First-principles data

According to GGA-PBEsol, a ScGaO$_3$(001) slab (space group #62) (slab thickness = 10.0 Å) has an ionization potential of 6.44 eV. At the PBEsol+D3(BJ) level, a CuPt-ordered Ga$_2$PAs(11-20) slab (space group #160) (slab thickness = 5.9 Å) shows an EA of 4.88 eV.